First-principles data

We ran r2SCAN on Mo$_2$CoB$_2$ [P4/mbm] and found that its λ × ρ$_0$ is 16.9 ×10⁻¹⁶ Ω m², its lowest Drude plasma frequency is 2.80 eV and its figure of merit ρλ along the optimal transport axis is 16.5 ×10⁻¹⁶ Ω m².
We ran r2SCAN+rVV10 on SnHgCu₂Te₂Se₂ [C2] and found that its magnitude of C$_Q$(Hg) is 36.6 MHz and its Hg NQR frequency ν$_{NQR}$ (highest line) is 19.3 MHz.
We ran DD-RSH-CAM on a Nb-for-Ti substitution in ScTiSbO$_6$ [P-31c] and found that its donor ionization energy (+/0) is 1.21 eV and its (0/-) CTL below the CBM is 0.45 eV.
We ran r2SCAN on Sc$_4$Co$_3$In [P4/mmm] and found that its magnon bandwidth is 632 meV.
When cubic PbS(100) grown on tetragonal Ag$_2$BaGeS$_4$(001) is calculated with r2SCAN+rVV10 with HSE06 band edges (remark: this method missed its lab check), the CBO (PbS relative to Ag$_2$BaGeS$_4$) is -0.80 eV.
We ran r2SCAN on the 197Au Mössbauer parameters of HfPd$_3$Au$_2$ [Cmmm] and found that its QS(Au) is -1.15 mm/s, its electric field gradient (EFG) V$_{zz}$ at gold nuclei is -10.9 ×10²¹ V/m² and its quadrupole asymmetry parameter for gold is 0.04.
We ran r2SCAN on Ba$_6$GaN [R-3] and found that its ħω_p is 0.59 eV, its r.m.s. Fermi speed is 1.73 ×10⁵ m/s, its λ × ρ$_0$ is 266 ×10⁻¹⁶ Ω m², its lowest Drude plasma frequency is 0.54 eV, its maximum plasma frequency is 0.69 eV and its figure of merit ρλ along the optimal transport axis is 207 ×10⁻¹⁶ Ω m².
When LaCe$_2$O$_4$Br [P2/m] is calculated with HSE06, the size of the largest magnetic moment inside any cerium atomic sphere is 0.92 μ_B.
We ran r2SCAN+rVV10 on La$_6$TcCl$_{10}$ [P1] and found that its net spin moment is 0.00 Bohr magnetons per atom.
When AgNpBr$_4$ [P2/m] is calculated with r2SCAN+rVV10 shifted to the HSE06 gap, the n(589 nm) at 28° from the a axis is 1.98, the index of refraction at 589 nm for light polarized 24° from the c-axis is 2.04 and the n$_b$(589 nm) is 2.17.
When Ag$_3$AuSn$_6$ [P2$_1$/c] is calculated with r2SCAN, the electric field gradient (EFG) V$_{zz}$ at gold nuclei is 5.32 ×10²¹ V/m², the quadrupole asymmetry parameter for gold is 0.55, the magnitude of C$_Q$(Au) is 70.4 MHz and the Au NQR frequency ν$_{NQR}$ (highest line) is 36.9 MHz.
When Ni6Pd5Pt [Immm] is calculated with r2SCAN with spin–orbit coupling, the Pt orbital moment for magnetization along the b axis is 0.159 μ_B and the orbital contribution to the Pt magnetic moment with spins oriented along the c axis is 0.143 μ_B.
When BaV$_2$P$_2$ [I4/mmm] is calculated with r2SCAN with spin–orbit coupling, the anisotropy constant K is 0.20 MJ/m³ and the E$_{MCA}$ is 0.064 meV per magnetic atom.
When GeAsP [C2] is calculated with r2SCAN+rVV10, the r.m.s. amplitude of vibration of phosphorus parallel to the a axis at 298 K is 0.118 Å, the rms vibrational amplitude of P in the b direction at 298 K is 0.097 Å and the 298 K rms displacement ⟨u_c²⟩^(1/2) of phosphorus atoms is 0.097 Å.
We ran r2SCAN on Tl$_2$IrF$_6$ [P-3m1] and found that its absolute local spin moment on Ir including SOC is 0.06 μ_B.
When MnCo$_4$Ga$_5$ [P4/mmm] is calculated with r2SCAN with spin–orbit coupling, the anisotropy constant K is -0.16 MJ/m³ and the E$_{MCA}$ is -0.024 meV per magnetic atom.
When electrons in La4SiO8 [Pnma] is calculated with r2SCAN with spin–orbit coupling (remark: The electrons are so heavy that they may hop rather than move in bands, which the calculation assumes), the thermopower S with 1e+18 carriers/cm³ at 900 K is -807 μV/K, the thermopower S with 1e+19 carriers/cm³ at 900 K is -609 μV/K, the thermopower S with 1e+20 carriers/cm³ at 900 K is -410 μV/K and the thermopower S with 1e+21 carriers/cm³ at 900 K is -210 μV/K.
When the 197Au Mössbauer parameters of YAuSnTe$_3$ [Pnma] is calculated with r2SCAN+rVV10, the QS(Au) is 2.26 mm/s, the electric field gradient (EFG) V$_{zz}$ at gold nuclei is 20.3 ×10²¹ V/m² and the quadrupole asymmetry parameter for gold is 0.58.
When ScIrGe [Pnma] is calculated with r2SCAN, the magnitude of C$_Q$(Ir) is 276 MHz and the Ir NQR frequency ν$_{NQR}$ (highest line) is 148 MHz.
We ran r2SCAN with HSE06 band edges on Mo on V's site in V2O3(SeO4)2 [C2/c] and found that its (0/-) CTL below the CBM is 0.32 eV.
When Cs$_5$AuP$_2$ [P6$_3$/mmc] is calculated with r2SCAN+rVV10, the electric field gradient (EFG) V$_{zz}$ at gold nuclei is -63.5 ×10²¹ V/m², the quadrupole asymmetry parameter for gold is 0.00, the magnitude of C$_Q$(Au) is 840 MHz and the Au NQR frequency ν$_{NQR}$ (highest line) is 420 MHz.
When SrRh$_2$GeAs [I4mm] is calculated with r2SCAN, the E$_{hull}$ is 4 meV atom⁻¹.
We ran r2SCAN on Ti$_3$Co$_2$Zn$_3$ [P-62m] and found that its AFM ordering temperature (T$_N$) is 179 K, its magnetic ordering temperature in the mean-field approximation is 279 K, its magnon bandwidth is 278 meV, its maximum spin wave speed c$_{max}$ is 65 km s⁻¹ and its minimum magnon velocity v$_{min}$ is 27 km s⁻¹.
We ran r2SCAN on Ba$_2$Zn$_3$Si$_4$ [C2/m] and found that its A^U is 0.45.
When Sm$_4$O$_4$Se$_3$ [Amm2] is calculated with r2SCAN, the E$_{hull}$ is 0.0 meV atom⁻¹.
We ran r2SCAN with spin–orbit coupling on Co$_5$Al [C2/m] and found that its Al orbital moment for magnetization along [−0.05 0 1] is -0.001 μ_B.
When UPd₂Al₃ [P6/mmm, #191] is calculated with r2SCAN (remark: metallic, and in good metals electrons carry most of the heat), the v$_l$ is 5.19 km s⁻¹, the sound velocity v$_T$ (shear mode) is 2.98 km s⁻¹, the mean acoustic wave velocity is 3.31 km s⁻¹, the characteristic Debye temperature Θ is 378 K and the κ$_L$,min is 0.91 W/m·K.
We ran r2SCAN on Fr2YbAgF6 [Fm-3m] and found that its saturation magnetisation μ_0M_s is 0.059 T.
When holes in YScO3 [P63cm] is calculated with r2SCAN with spin–orbit coupling, the maximum PF/τ at 900 K is 25 ×10¹⁰ W/(m K² s).
When WNi$_2$Ir [Pmmn] is calculated with r2SCAN, the electric field gradient (EFG) V$_{zz}$ at iridium nuclei is 10.6 ×10²¹ V/m², the quadrupole asymmetry parameter for iridium is 0.54, the magnitude of C$_Q$(Ir) is 209 MHz and the Ir NQR frequency ν$_{NQR}$ (highest line) is 109 MHz.
We ran r2SCAN shifted to the HSE06 gap on Ba$_2$SrReO$_6$ [R-3] and found that its refractive index at 589 nm is 0.25.
When Au$_2$F$_5$ [C2/c] is calculated with r2SCAN shifted to the HSE06 gap, the 589 nm absorption coefficient due to k-conserving transitions is 19 per μm.